{"compound": "MgCdSSe", "space_group": "R3m", "method": "r2SCAN meta-GGA", "hole effective mass mh* harmonically averaged over directions [m₀]": 0.481}
{"compound": "C22H32Se4", "space_group": "No. 2", "method": "rVV10", "hole effective mass mh* harmonically averaged over directions [m₀]": 1.474, "GH [GPa]": 4.37, "Hill-averaged Young's modulus [GPa]": 11.84, "Hill-averaged Poisson ratio": 0.354}
{"compound": "YBO2Se", "space_group": "Cmc21", "system": "+2.4% uniaxial strain along [010], other dimensions held", "method": "HSE06 hybrid DFT", "remark": "doubtful", "hole effective mass mh* harmonically averaged over directions [m₀]": 0.692}
{"compound": "CsAlS2", "space_group": "C2/c", "system": "-2.25% uniaxial strain along [010], other dimensions held", "method": "DFT-LDA", "hole effective mass mh* harmonically averaged over directions [m₀]": 1.880}
{"compound": "ordered Ge0.75Si0.25C", "space_group": "No. 187", "system": "+2% [11-20] uniaxial strain", "method": "HLE16", "hole effective mass mh* harmonically averaged over directions [m₀]": 0.956}
{"compound": "WO3", "space_group": "P-421m", "system": "+4.5% shear strain between [110] and [001]", "method": "r2SCAN meta-GGA", "remark": "doubtful", "hole effective mass mh* harmonically averaged over directions [m₀]": 1.658}
{"compound": "Cs2BaCd2S4", "space_group": "No. 12", "method": "v2-sregTM", "remark": "doubtful", "hole effective mass mh* harmonically averaged over directions [m₀]": 1.109}
{"compound": "SbOBr", "space_group": "P4/nmm", "system": "+1.5% biaxial strain in the (001) plane", "method": "LDA (VWN)", "hole effective mass mh* harmonically averaged over directions [m₀]": 0.787}
{"compound": "MgCd2ZnO4", "space_group": "No. 25", "method": "HLE16", "remark": "doubtful", "hole effective mass mh* harmonically averaged over directions [m₀]": 1.068}
{"compound": "Pb3Ti2SnO9", "space_group": "No. 8", "system": "-1.5% [001] uniaxial strain", "method": "revTPSS", "hole effective mass mh* harmonically averaged over directions [m₀]": 0.608}
{"compound": "C4H11NO2Te", "space_group": "No. 31", "method": "r2SCAN+D3(BJ)", "remark": "doubtful: it relaxed to a cell whose proportions differ from the given one's by over 8%", "hole effective mass mh* harmonically averaged over directions [m₀]": 1.550}
{"compound": "ordered In0.4Ga0.6N", "space_group": "No. 8", "method": "DFT (PBEsol)", "hole effective mass mh* harmonically averaged over directions [m₀]": 0.182}
{"compound": "Lu3AlO6", "space_group": "No. 146", "system": "external pressure of 9 GPa", "method": "r2SCAN meta-GGA", "remark": "doubtful", "hole effective mass mh* harmonically averaged over directions [m₀]": 1.375}
{"compound": "C2H6Hg", "space_group": "No. 14", "method": "rVV10", "remark": "doubtful", "hole effective mass mh* harmonically averaged over directions [m₀]": 2.115}
{"compound": "Ba2Ag2HfS5", "space_group": "No. 12", "method": "DFT (PBEsol)", "remark": "doubtful: the gap is so narrow that the bands may be inverted", "hole effective mass mh* harmonically averaged over directions [m₀]": 0.439}
{"compound": "BaRuO4", "space_group": "I41/a", "method": "MS1", "remark": "not the ground state", "hole effective mass mh* harmonically averaged over directions [m₀]": 3.457, "largest atomic spin magnetic moment [μ_B]": 1.068}
{"compound": "Ga2AlP3", "space_group": "Cm", "system": "+2% biaxial strain in the (010) plane, other dimensions held", "method": "mBJ", "hole effective mass mh* harmonically averaged over directions [m₀]": 0.380}
{"compound": "Sr2MgBr6", "space_group": "No. 12", "method": "DFT-LDA", "hole effective mass mh* harmonically averaged over directions [m₀]": 1.339}
{"compound": "NaLi2AgI4", "space_group": "No. 40", "method": "r2SCAN meta-GGA", "hole effective mass mh* harmonically averaged over directions [m₀]": 0.868, "energy relative to the ordered I-42m structure [meV per atom]": -1.220}
{"compound": "C6H10Cl4N4Pt", "space_group": "No. 2", "method": "r2SCAN+rVV10", "remark": "doubtful", "hole effective mass mh* harmonically averaged over directions [m₀]": 4.431}
{"compound": "Ba2YNbO6", "space_group": "Fm-3m", "system": "+1.6% biaxial strain in the (001) plane", "method": "DFT (PBEsol)", "remark": "doubtful", "hole effective mass mh* harmonically averaged over directions [m₀]": 1.427}
{"compound": "LaYO3", "space_group": "No. 74", "system": "biaxially strained by -2% in the (100) plane", "method": "DFT (PBEsol)", "remark": "doubtful", "hole effective mass mh* harmonically averaged over directions [m₀]": 1.081}
{"compound": "Pb2Mg2SSe3", "space_group": "No. 99", "system": "biaxially strained by +1.5% in the (110) plane", "method": "DFT (PBEsol)", "hole effective mass mh* harmonically averaged over directions [m₀]": 0.273, "strain energy [meV per atom]": 4.145, "mean biaxial stress (tension positive) [GPa]": 1.874}
{"compound": "CdCN2", "space_group": "R-3m", "system": "-2.4% biaxial strain in the (0001) plane", "method": "DFT (PBEsol)", "remark": "doubtful", "hole effective mass mh* harmonically averaged over directions [m₀]": 0.800}